tetragonal Hf₂PdIn in No. 123 / r2SCAN / ΔHf: -0.41 eV atom⁻¹
triclinic ordered In₀.₅Al₀.₂₅Ga₀.₂₅S in No. 1 / WC (remark: doubtful: it includes the strain energy of another functional's geometry) / ΔHf: -0.66 eV atom⁻¹
cubic Sr₂Ge in No. 225 / LDA / ΔHf: -0.55 eV atom⁻¹
triclinic Ba₃As₅PN₈O₆ in No. 1 / SCAN (remark: doubtful: it includes the strain energy of another functional's geometry) / ΔHf: -1.14 eV atom⁻¹
tetragonal ordered Zr₀.₅Hf₁.₅Ta in No. 123 / r2SCAN / ΔHf: 0.19 eV atom⁻¹
hexagonal Y₂S in No. 186 / optB88-vdW (remark: doubtful: it includes the strain energy of another functional's geometry) / ΔHf: -1.49 eV atom⁻¹
orthorhombic TaW₂C₂ in No. 71 / HSE06 / ΔHf: -0.22 eV atom⁻¹
Ta3TiCN3 in P4mm / HSE06 (remark: doubtful: it includes the strain energy of another functional's geometry) / ΔHf: -1.09 eV atom⁻¹
tetragonal RhPdZnGa in No. 99 / PBEsol / ΔHf: -0.62 eV atom⁻¹
NaLi2O9 in Imm2 / PBEsol / ΔHf: -0.66 eV atom⁻¹
SrTe in P63/mmc / LDA (remark: doubtful: it includes the strain energy of another functional's geometry) / ΔHf: -1.70 eV atom⁻¹
trigonal CaInGeH in No. 156 / PET-MAD-S 1.6 (machine-learned potential) / ΔHf: -0.39 eV atom⁻¹
GaAlSb2 in Pmc21 / LDA / ΔHf: -0.16 eV atom⁻¹
trigonal PGaSO₆ in No. 149 / PBEsol / ΔHf: -0.99 eV atom⁻¹
orthorhombic Pt₅Pd in No. 65 / SCAN+rVV10 (remark: doubtful: it includes the strain energy of another functional's geometry) / ΔHf: -0.01 eV atom⁻¹
CuNi4Al5 in P4/mmm / PBEsol / ΔHf: -0.59 eV atom⁻¹
IrMnTe4 in P2/m / LDA (remark: doubtful: it includes the strain energy of another functional's geometry) / ΔHf: -0.13 eV atom⁻¹
hexagonal Ti₃InN₂ in No. 194 / TM (remark: doubtful: it includes the strain energy of another functional's geometry) / ΔHf: -1.39 eV atom⁻¹
tetragonal RhAu₂Zn₃ in No. 123 / r2SCAN / ΔHf: -0.32 eV atom⁻¹
Pb2SnS2Te in P-3m1 / r²SCAN-L / ΔHf: -0.52 eV atom⁻¹
monoclinic MnFe₂Pt₃ in No. 10 / PET-OMat-S (machine-learned potential) (remark: not the ground state) / ΔHf: -0.27 eV atom⁻¹
cubic Pt₆SnSb in No. 225 / PBEsol / ΔHf: -0.26 eV atom⁻¹
tetragonal Cd₂BeS₂Te in No. 119 / r²SCAN+rVV10 / ΔHf: -0.71 eV atom⁻¹
monoclinic Be₄SiC₃N₈ in No. 5 / PBEsol / ΔHf: -0.47 eV atom⁻¹